First-principles data

GeSnS4 (I-4) | r²SCAN | hole mass (harmonic mean over directions): 0.672 m_e
Cs2PtC2 (P-3m1) | r²SCAN (remark: doubtful) | hole mass (harmonic mean over directions): 0.374 m_e
ScGaN2 (R-3m), -3% uniaxial strain along [11-20] | GGA-PBEsol (remark: doubtful) | hole mass (harmonic mean over directions): 0.704 m_e
BaPbN2C2S2Cl2 (Pm), -2.4% uniaxial strain along [010], other dimensions held | WC (remark: doubtful) | hole mass (harmonic mean over directions): 0.861 m_e
ScAlO3 (C2/m), +4.5% biaxial strain in the (001) plane | GGA-PBEsol | hole mass (harmonic mean over directions): 2.250 m_e | energy relative to the unstrained cell: 43.84 meV/atom | mean in-plane stress, positive in tension: 13.34 GPa
GeSiO4 (Pmn21), +1.5% shear strain between [001] and [100] | DFT-LDA | hole mass (harmonic mean over directions): 1.260 m_e
BaSrTi2O6 (Imm2), +3.6% biaxial strain in the (010) plane | GGA-PBEsol | hole mass (harmonic mean over directions): 1.367 m_e
ScAlN2 (R-3m), -0.5% biaxial strain in the (10-10) plane | rev-vdW-DF2 | hole mass (harmonic mean over directions): 0.481 m_e | energy relative to the unstrained cell: 0.781 meV/atom | mean in-plane stress, positive in tension: -2.529 GPa
hexagonal Gd2O3, -3% uniaxial strain along [11-20] | r²SCAN | hole mass (harmonic mean over directions): 1.032 m_e | largest spin moment on one atom: 6.750 μB
Zn2SSe (P3m1), -1.5% biaxial strain in the (0001) plane | GGA-PBEsol | hole mass (harmonic mean over directions): 0.355 m_e | energy relative to the unstrained cell: 4.551 meV/atom | mean in-plane stress, positive in tension: -2.218 GPa
Zn2Sn2GeO8 (C2/m), on the lattice of Cd2Sn2GeO8 | TPSS (remark: doubtful) | hole mass (harmonic mean over directions): 4.648 m_e
Sc2InAl3Cd3O12 (Cm), on the lattice of Sc2InAl3Mg3O12 | DFT-LDA (remark: doubtful) | hole mass (harmonic mean over directions): 2.672 m_e
Mg2BrCl3 (C2/m) | PBE+D3(BJ) (remark: doubtful) | hole mass (harmonic mean over directions): 1.323 m_e
MgCdSn2O6 (Pmn21), +1.5% biaxial strain in the (001) plane, other dimensions held | GGA-PBEsol (remark: doubtful) | hole mass (harmonic mean over directions): 1.723 m_e
In4SeS3 (P3m1) | PBEsol+D3(BJ) | hole mass (harmonic mean over directions): 0.191 m_e
Na3OCl (Pm-3m) | GGA-PBE | hole mass (harmonic mean over directions): 1.749 m_e